{"formula": "SbS2", "sg": "C2/m", "xc": "r2SCAN+SOC", "remark": "The undoped crystal's own electrons and holes change the coefficient by 10 μV/K or more up to 10¹⁹ per cm³ at 900 K, and the second set's often at heavier doping and lower temperature too. Those values hang on the gap, and on giving electrons and holes the same relaxation time. r2SCAN usually makes a gap too narrow. HSE06 gives these bands a gap of 1.34 eV", "undoped conductivity over relaxation time (600 K) [×10¹⁸ per Ω m s]": 0.0014, "undoped conductivity over relaxation time (900 K) [×10¹⁸ per Ω m s]": 0.058}